Formula; Symmetry; Case; Theory; Remark; Result
metathesis reaction WH2(O)Cl2 + SiH4 → WH3(O)Cl + SiH3Cl in the gas phase; -; -; transition-state theory with Eckart tunneling on PBE0-D3(BJ)//ωB97X-D3(BJ) (ωB97X-V for some structures); not checked against measurements; "log10(k∞/cm³ molecule⁻¹ s⁻¹) at 100 °C -23.0; log10(k∞/cm³ molecule⁻¹ s⁻¹) at 200 °C -21.0; log10(k∞/cm³ molecule⁻¹ s⁻¹) at 300 °C -19.6; log10(k∞/cm³ molecule⁻¹ s⁻¹) at 400 °C -18.7"
layered hexagonal (held flat) AlN with Sr on 4.17% of the cation sites and Hf on 4.17% of the cation sites; -; stress-free, one quasi-random Al44Sr2Hf2N48 cell; r²SCAN+rVV10; the same calculation in HSE06 missed its lab check; calculated E_gap (counting any defect levels) 3.06 eV
Zr4Al3; P6/mmm; O at a vacancy of Al near Al on Zr's site, on one Zr 2d site; RPBE + defect scattering theory; not checked against measurements; direction-averaged residual resistivity per atomic percent in the dilute limit 61.8 μΩ cm per at.%
wurtzite-structure ZnS with 50% of its cation sites occupied by Mg; -; stress-free, one Zn24Mg24S48 SQS, homogeneous ferroelectric reversal along the path through the layered-hexagonal nonpolar reference; r2SCAN; not checked against measurements; "activation barrier for ferroelectric switching 211.8 meV per formula unit; relative energy of the reversed state (initial state = 0, dopants not redistributed) 0.1 meV per formula unit"
NH3* → NH2* + H* step on the (211) facet of Ir precovered with 1.6 hfac per nm²; -; 1.82 nm² cell, hfac: hexafluoroacetylacetonate; r²SCAN+rVV10//rev-vdW-DF2; "the same calculation in rev-vdW-DF2 missed its lab check on clean surfaces' barriers; any barrier to entering the layer is left out"; saddle-point energy with respect to the gaseous reactant -0.82 eV
gas-phase reaction CoCp(CO)2 + SiF(OSiH3)3 → CoF(CO)2 + Si(OSiH3)3(cyclo[CHCHCHCHCH]); -; "second reactant: a molecular model of a fluoride; surface modeled: silica"; ωB97X-D3(BJ); -; "d(Co-C) for the reacting bond of reactant 1 2.06 angstrom; Mayer bond order in reactant 1 of the Co–C bond involved in the reaction 2.08; Hirshfeld atomic charge on cobalt in reactant 1 0.00 e; length of the reacting Si–F bond in the second reactant 1.58 angstrom; Mayer bond order in reactant 2 of the Si–F bond involved in the reaction 1.22; Hirshfeld charge of the reacting Si atom in the second reactant 0.63 e"
magnesium oxide; Fm-3m; Tc on the Mg site (Tc_Mg), charge +1, spin 1, about D4h symmetry, nucleus: O with 6 Mg at 2.07 to 2.12 Å, 4.69 Å from the atom with the most spin, mean of 16 alike; HSE06; -; "¹⁷O isotropic hyperfine coupling constant -0.22 MHz; anisotropic part b of the ¹⁷O hyperfine interaction (A∥ = a_iso + 2b) -0.15 MHz; eQV_zz/h at the ¹⁷O nucleus -0.10 MHz; spin density integrated over the atom's Voronoi cell 0.001 electrons"
copper dialuminide; I4/mcm; free-standing 3.11 nm thick (110) film, 29 atomic planes, both surfaces truncated at the Al plane 1.35 Å above the next Al plane, ordered array of 4.9 F adatoms per nm² on the upper surface, current in the [001] direction at 300 K, site-projected within atomic spheres; r2SCAN; -; relative surface-state contribution to the ballistic conductance (states with over 75% weight within 5 Å of the surface) 0.0 %
interstitial H in amorphous In-Ga-Zn oxide (In:Ga:Zn = 4:1:1); -; 174-atom sample no. 7, Fermi level at the conduction band minimum, against ½H2; DD-PBE0; "a learned potential made the glass; the activation energy is too high, to judge by measurements; corrected for the glass's own relaxation"; formation energy of the most stable site plus percolation barrier for migration, charge +1 0.00 eV
V_Ge near the interface of SiO2 on a strain-relaxed Si0.25Ge0.75(001) substrate; -; in the Si0.25Ge0.75, 3.3 Å away from interface 2, site bonded to 3 germanium and 1 silicon atoms; HISS; "one site in one model; the defect moves or rebonds away from this site; a nearby site is lower; a lower state of another sort isn't counted; its rebonding leaves an atom further out short of a bond; not converged with the cell's size; the same calculation in HSE06 missed its lab check"; ε(-2/-4) − E_VBM, Si0.25Ge0.75 1.11 eV
amorphous InGaO_x (In/Ga = 1/2); -; "Ga atom (bonded to 5 O; 3.26 Å from the defect) at interstitial H (charge -1; as a hydroxyl; nearest metals Ga at 2.5 Å, Ga at 2.6 Å, In at 2.9 Å, In at 3.1 Å and Ga at 3.3 Å)"; r2SCAN; "such values missed their lab check; a learned potential made the glass; it may ionize in a larger cell; metals trap two of the electrons, and in HSE06 such forms are almost never as stable as charge +1"; "⁷¹Ga quadrupolar coupling constant C_Q -14.6 MHz; EFG tensor asymmetry 0.78"
Mo(CH2CHCHCH2)3* → Mo(CH2CHCHCH2)2(CH2CHCCH2)* + H* on Mo(110) already carrying 9.1 × 10¹⁴ NH/cm²; -; 1.75 nm² surface supercell; harmonic transition-state theory on r²SCAN+rVV10//rev-vdW-DF2; "the same calculation in rev-vdW-DF2 missed its lab check on clean surfaces' barriers; the layer has a lower arrangement that the search missed; any barrier to entering the layer is left out; may be too fast, as any rise to the separated fragments isn't counted"; log10(reaction probability per collision from the gas) at 300 °C, site blocking by the layer ignored 0.0